At the MS-PBEl level, hexagonal Mg$_2$NiAl (space group P6$_3$/mmc) (uniaxial [1-100] strain of -1.5%) shows a density of states within about 0.2 eV of the Fermi level of 0.323 states/eV per atom.
At the vdW-DF3-opt1 level, trigonal Ga$_2$Al$_2$NSb$_3$ (space group P3m1) shows a density of states within about 0.2 eV of the Fermi level of 0.124 states/eV per atom.
According to DFT (LDA), trigonal V$_3$S$_5$Se (space group P3m1) has a density of states within about 0.2 eV of the Fermi level of 0.841 states/eV per atom, a spin polarisation near the Fermi level of -18.37 % and a largest spin moment on one atom of 0.492 μB.
According to DFT-HSE06, Mn2PbAl (space group P4/mmm) (on the lattice of Mn2GaAl) has a density of states within about 0.2 eV of the Fermi level of 0.317 states/eV per atom, a spin polarisation near the Fermi level of -42.62 % and a largest spin moment on one atom of 3.173 μB.
According to DFT-PBEsol, orthorhombic Ni$_2$In (space group Cmcm) (+3% axial strain along [100] at fixed cross-section) has a density of states within about 0.2 eV of the Fermi level of 0.736 states/eV per atom, an energy relative to the unstrained cell of 6.175 meV/atom and a uniaxial stress, positive in tension of 5.107 GPa.
According to DFT-r2SCAN, trigonal Lu$_3$C$_2$ (space group P-3m1) has a density of states within about 0.2 eV of the Fermi level of 0.389 states/eV per atom, a shear modulus (Hill average) of 35.53 GPa, a Young's modulus (Hill average) of 89.49 GPa, an elastic constant C11 of 194.4 GPa, an elastic constant C12 of 46.44 GPa and an elastic constant C13 of 13.31 GPa.
According to vdW-DF3-opt2, cubic HfPtCuIn (space group F-43m) has a density of states within about 0.2 eV of the Fermi level of 0.385 states/eV per atom and a mean Fermi velocity of 4.877 10⁵ m/s.
At the DFT-r2SCAN level, YbFeIn5 (space group P4/mmm) (remark: not the ground state; 4f moments left out) shows a density of states within about 0.2 eV of the Fermi level of 0.473 states/eV per atom, a spin polarisation near the Fermi level of -29.83 % and a largest spin moment on one atom of 2.550 μB.
According to DFT-PBEsol, cubic W$_2$CrMn (space group Fm-3m) (lattice parameters set to V$_2$CrMn values) has a density of states within about 0.2 eV of the Fermi level of 0.740 states/eV per atom, a mean Fermi velocity of 3.850 10⁵ m/s, a shear modulus (Hill average) of 178.4 GPa, a Young's modulus (Hill average) of 478.8 GPa, an elastic constant C11 of 750.4 GPa and an elastic constant C12 of 381.2 GPa.
At the DFT-PBEsol level, tetragonal MgSc$_4$Al$_5$ (space group P4/mmm) ((001) in-plane biaxial strain of +3%, no out-of-plane cell relaxation) shows a density of states within about 0.2 eV of the Fermi level of 0.600 states/eV per atom, an energy relative to the unstrained cell of 16.32 meV/atom and a mean in-plane stress, positive in tension of 4.350 GPa.
At the HISS level, CaRh3Ge2 (space group P6/mmm) (remark: doubtful: differences from other cells or methods may come from unequal k-meshes, smearings or other settings) shows a density of states within about 0.2 eV of the Fermi level of 0.282 states/eV per atom.
According to DFT-HSE06, rhombohedral IrRhNi$_2$Al$_4$ (space group R-3m) has a density of states within about 0.2 eV of the Fermi level of 0.450 states/eV per atom.